Crystal & Symmetry & Theory & Result \\
\hline
Zr$_{2}$AlSb$_{3}$ & No. 115 & r2SCAN & incompressibility 97 GPa \\
CsPaCl5 & C2/c & HSE06 & calculated E$_{g}$ (direct) 3.29 eV \\
HfNiPtZn & No. 119 & r2SCAN & absorption cross section per unit volume of a small sphere in water from 400 to 700 nm 13 μm²/μm³; absorption cross section per unit volume of a small sphere in water from 700 to 1350 nm 4.3 μm²/μm³ \\
HfMoO$_{4}$ & No. 141 & r2SCAN+U & average volume of hafnium atoms by Bader partitioning 9.5 Å³; average volume of molybdenum atoms by Bader partitioning 10.4 Å³; average volume of oxygen atoms by Bader partitioning 10.7 Å³ \\